Simulation summary

DFT (PBEsol) run on Mo2V9 [C2/m] finished: N(E) within ~0.4 eV of E_F = 1.327 states/eV per atom
rVV10 run on Ga3SSeTe [Cm] finished: electron effective mass m* = 0.09 m_e
DFT (r2SCAN) run on Hf2Mg4N5P3Ti2 [P1] finished: harmonic mean of the directional hole effective masses = 0.334 m_e
DFT (r2SCAN) run on SrCaGe [P31m], Ta substituting for Sr, 1 in 9 finished: computed electronic gap between occupied and empty levels = 0.086 eV
PET-OMat-S (machine-learned potential) run on Al2In5Sb6Si [P1], pair in the close arrangement (remark: doubtful) finished: pair interaction energy E_int (negative values indicate attraction) = 0.315 eV
MACE-MPA-0 (machine-learned potential) run on Ba2Au [I4/mmm], Ca substituting for Ba, 1 in 18 finished: ΔE_sub = 0.05 eV
r2SCAN+D3(BJ)-ATM run on BPSe4 [P222], selenium-site arsenic (site 1 of 2), 1 out of 32 finished: computed widest DOS gap near the Fermi level E_F = 0.971 eV, computed electronic gap between occupied and empty levels = 0.404 eV
vdW-DF-cx run on AuNi4Zn3 [Pmma], neutral antisite gold on the zinc sublattice (site 2 of 3), 32-atom supercell, elemental reference states (remark: doubtful: it includes the strain energy of another functional's geometry) finished: energy of formation = 0.77 eV
DFT (r2SCAN) run on FeMnSi [P3m1], neutral antisite silicon on the manganese sublattice (14-fold site), 36-atom simulation cell (remark: not the ground state; doubtful: the moment doesn't fit the electron count, so bands are partly filled on this k-mesh) finished: computed electronic gap between occupied and empty levels = 0.000 eV
DFT (r2SCAN) run on Al3Ti2 [P4/m], (110) surface plane, film thickness 8.9 Å finished: surface energy σ = 2.38 J/m2
hybrid DFT (HSE06) run on BaAgP [P63/mmc], (11-20) surface, 6.6 Å film finished: computed bandgap energy = 0.65 eV
DFT (PBEsol) run on Li8N2Te [I4_1md], nitrogen-site phosphorus, 1 out of 8 finished: ΔE_sub = -0.23 eV
MACE-MPA-0 (machine-learned potential) run on γ′-trinickel aluminide [Pm-3m], nickel-site magnesium, 1 out of 24 finished: ΔE_sub = 0.57 eV
hybrid DFT (HSE06) run on Na2Ni2S4Ti [C2/m], (010) surface plane, film thickness 3.5 Å finished: computed minimum direct band gap = 1.601 eV
hybrid DFT (HSE06) run on GeNi3Si2Ti3, (10-10) thin film, roughly 10 angstroms thick, using the ordered phase's crystallographic axes, outermost silicon atoms replaced by tin finished: computed bandgap energy = 0.00 eV
hybrid DFT (HSE06) run on In2Ga4PAs5 [Cm], neutral As vacancy (site 2 of 5), 36-atom cell finished: computed widest DOS gap near the Fermi level E_F = 0.703 eV, computed electronic gap between occupied and empty levels = 0.000 eV
hybrid DFT (HSE06) run on PtSiY2 [Amm2], (010) surface plane, film thickness 4.0 Å (remark: doubtful: this k-mesh is coarse for a metal) finished: electron affinity (EA) = 1.85 eV
DFT (PBEsol) run on La5Ni2Sb [Fmmm], antimony-site silicon, 1 out of 4 finished: N(E) within ~0.4 eV of E_F = 1.189 states/eV per atom
DFT-LDA run on SrScSn [P4/nmm] finished: computed bandgap energy = 0.00 eV
DFT (PBEsol) run on GeNbRu [P-6m2] finished: N(E) within ~0.4 eV of E_F = 0.542 states/eV per atom
hybrid DFT (HSE06) run on Ba2Ir3O9 [I23] finished: N(E) within ~0.4 eV of E_F = 0.343 states/eV per atom
HSE03 run on Ti2RhNiSb2 [R3m], neutral Ni vacancy, 24-atom cell finished: N(E) within ~0.4 eV of E_F = 0.267 states/eV per atom
DFT (PBEsol) run on Y2TiNbSi2 [P-4m2], neutral Ti-on-Nb antisite, 24-atom cell finished: N(E) within ~0.4 eV of E_F = 0.934 states/eV per atom, degree of spin polarisation around E_F = 1.87 %, net spin magnetization integrated over the cell = 0.904 Bohr magnetons, largest local magnetic moment (spin contribution) = 0.079 Bohr magnetons
DFT (PBEsol) run on Pt3Zr5 [P6_3/mcm], zirconium-site niobium (8-fold site), 1 out of 20 finished: N(E) within ~0.4 eV of E_F = 1.063 states/eV per atom